First-principles data

1. cyclo[C(CH2CH3)(O)CHCCHCHCH] adsorbed on Ru(0001): r2SCAN+rVV10//rev-vdW-DF2 (remark: the same calculation in rev-vdW-DF2 missed its lab check) formation energy taking CH4(g), H2O(g) and H2(g) as reference states 7.36 eV
2. CH3CHOH_ads on molybdenum (110): rev-vdW-DF2 (remark: this method missed its lab check) formation energy taking CH4(g), H2O(g) and H2(g) as reference states 0.98 eV
3. Cl on O's site in amorphous InGaZnO4 of low density (4.75 g/cm³), at an O site originally bonded to Ga at 1.82 Å, In at 2.06 Å, In at 2.11 Å, Fermi level at the conduction band minimum, against ½Cl2 and ½O2: r2SCAN meta-GGA (remark: a learned potential made the glass; not checked against measurements; one site in one model; a lower form of another sort isn't counted) E^f (q = +1) 1.94 eV